DFT results

## trigonal Hf₃Mo₂WC₃N₃ in P31m, #157
PBE results
electronic density of states near the Fermi level (within about 0.4 eV): 0.368 states/eV per atom

## TaWMoP3 in Cm
PBE results
electronic density of states near the Fermi level (within about 0.4 eV): 0.443 states/eV per atom

## monoclinic ordered PdSi₀.₂₅Ge₀.₇₅ in P2₁/m, #11
PBEsol results
electronic density of states near the Fermi level (within about 0.4 eV): 0.276 states/eV per atom

## rutile RuO₂, chlorine substitutional on oxygen (ClO), doped with 6.25% chlorine
PBEsol results
remark: doubtful: the average over energy may be far from the value at the Fermi level itself, and can even change the other way
electronic density of states near the Fermi level (within about 0.4 eV): 0.628 states/eV per atom

## orthorhombic PtSi, zinc substitutional on platinum (ZnPt), 1/16 substitution
PBE results
electronic density of states near the Fermi level (within about 0.4 eV): 0.275 states/eV per atom

## trigonal Ta₂Mo₂CN₃ in P3m1, #156
LDA results
electronic density of states near the Fermi level (within about 0.4 eV): 0.383 states/eV per atom

## cubic ordered Ta₀.₅Nb₀.₅ in Pm3̄m, #221
PBEsol results
electronic density of states near the Fermi level (within about 0.4 eV): 1.322 states/eV per atom
ΔH_mix from the Im3̄m end members Nb and Ta: -3.078 meV per atom
arithmetic mean of the Voigt and Reuss shear moduli: 52.06 GPa
E_VRH: 143.2 GPa

## hexagonal NiFe₂Co in P6̄m2, #187
WC results
electronic density of states near the Fermi level (within about 0.4 eV): 1.285 states/eV per atom
spin polarisation of the electronic states near the Fermi level: -37.64 %
largest atomic spin magnetic moment: 2.402 μB

## V6GeSi in Pm-3, neutral Si-on-Ge antisite, 32-atom cell
PW91 results
remark: doubtful
electronic density of states near the Fermi level (within about 0.4 eV): 1.162 states/eV per atom

## tetragonal SrPd₂As₂ in I4/mmm, #139
TPSS results
electronic density of states near the Fermi level (within about 0.4 eV): 0.418 states/eV per atom

## trigonal HfWCN in P3m1, #156, neutral interstitial hydrogen atom (Hᵢ), 36-atom simulation cell
PBE results
electronic density of states near the Fermi level (within about 0.4 eV): 0.340 states/eV per atom

## tetragonal ordered Si₁.₅Ge₀.₅C in I4̄m2, #119, phosphorus substitutional on germanium (PGe), 1/5 substitution
PBEsol+D3(BJ) results
electronic density of states near the Fermi level (within about 0.4 eV): 0.137 states/eV per atom

## trigonal ordered Si₀.₅Sn₀.₅ in P3m1, #156, aluminum substitutional on silicon (AlSi) (site 2 of 4), doped with 25% aluminum
LDA results
electronic density of states near the Fermi level (within about 0.4 eV): 0.200 states/eV per atom

## monoclinic NiPtAg₆Cu₈ in Pm, #6
PW91 results
electronic density of states near the Fermi level (within about 0.4 eV): 0.381 states/eV per atom

## Fe3CoNi2 in P4/mmm, Ru substituting for Fe (next to 4 Fe and 8 Ni), under +1% of biaxial strain in the (001) plane, 8.33% Ru
PBEsol results
electronic density of states near the Fermi level (within about 0.4 eV): 1.030 states/eV per atom
spin polarisation of the electronic states near the Fermi level: -40.58 %
M_tot per cell: 41.45 μB
largest atomic spin magnetic moment: 2.844 μB

## TiSnSe₄, bismuth substitutional on selenium (BiSe) (next to 1 Sn and 2 Ti) in a sheet, doped with 12.5% bismuth
LDA results
electronic density of states near the Fermi level (within about 0.4 eV): 0.291 states/eV per atom

## tetragonal CuZr₂Sb₃ in P4̄m2, #115
SCAN results
electronic density of states near the Fermi level (within about 0.4 eV): 0.563 states/eV per atom

## rhombohedral Au₅Bi in R32, #155
PBE results
electronic density of states near the Fermi level (within about 0.4 eV): 0.303 states/eV per atom

## cubic LiAlGe in F4̄3m, #216, antimony substitutional on germanium (SbGe), 1/16 substitution
PBEsol results
electronic density of states near the Fermi level (within about 0.4 eV): 0.095 states/eV per atom

## hexagonal CaHgGeSb₂ in P6̄m2, #187, scandium substitutional on calcium (ScCa), doped with 12.5% scandium
r2SCAN results
remark: doubtful: the cells may differ in a second way, such as a distortion that only some of them made, so their differences needn't come from the stated change
electronic density of states near the Fermi level (within about 0.4 eV): 0.397 states/eV per atom

## trigonal NiCuAl₃ in P3m1, #156
PBE results
electronic density of states near the Fermi level (within about 0.4 eV): 0.213 states/eV per atom

## rhombohedral ordered Hf₀.₂Zr₀.₈N in R3̄m, #166, tin substitutional on zirconium (SnZr) (site 1 of 2), doped with 25% tin
LAK results
electronic density of states near the Fermi level (within about 0.4 eV): 0.192 states/eV per atom

## trigonal Zr₆C₅N in P3̄m1, #164, neutral missing zirconium atom (VZr) (site 3 of 3), 36-atom simulation cell
LAK results
electronic density of states near the Fermi level (within about 0.4 eV): 0.296 states/eV per atom

## orthorhombic GaAlNAs in Pmm2, #25, silicon substitutional on nitrogen (SiN), 1/8 substitution
r2SCAN results
remark: doubtful: the average over energy may be far from the value at the Fermi level itself, and can even change the other way
electronic density of states near the Fermi level (within about 0.4 eV): 0.126 states/eV per atom

## rhombohedral ZnSnAsSb in R3m, #160, neutral arsenic on the tin site (AsSn), 28-atom simulation cell
r2SCAN results
electronic density of states near the Fermi level (within about 0.4 eV): 0.115 states/eV per atom

## tetragonal ordered Hf₀.₇₅Ti₀.₂₅N in I4/mmm, #139, phosphorus substitutional on nitrogen (PN) (next to 4 Hf and 2 Ti), 1/16 substitution
LDA results
electronic density of states near the Fermi level (within about 0.4 eV): 0.376 states/eV per atom

## monoclinic TaW₇N₈ in Pm, #6, neutral missing tungsten atom (VW) (site 1 of 7), 32-atom simulation cell
AM05 results
electronic density of states near the Fermi level (within about 0.4 eV): 0.374 states/eV per atom

## trigonal HfTaNbC₃ in P3m1, #156, vanadium substitutional on tantalum, 1/4 substitution
SCAN results
electronic density of states near the Fermi level (within about 0.4 eV): 0.299 states/eV per atom

## tetragonal LaRhSi₃ in I4mm, #107, antimony substitutional on silicon (SbSi) (5-fold site), 1/15 substitution
LDA results
remark: doubtful: the average over energy may be far from the value at the Fermi level itself, and can even change the other way
electronic density of states near the Fermi level (within about 0.4 eV): 0.345 states/eV per atom

## tetragonal ordered Hf₀.₂₅Zr₀.₂₅Ti₀.₅N in I4̄m2, #119
PW91 results
electronic density of states near the Fermi level (within about 0.4 eV): 0.403 states/eV per atom

## TaRu in R-3m, Nb substituting for Ta, 1 in 16
PBEsol results
electronic density of states near the Fermi level (within about 0.4 eV): 1.106 states/eV per atom

## cubic Laves phase SrPd₂, neutral interstitial nitrogen atom (Nᵢ), 24-atom simulation cell
PBE results
electronic density of states near the Fermi level (within about 0.4 eV): 0.447 states/eV per atom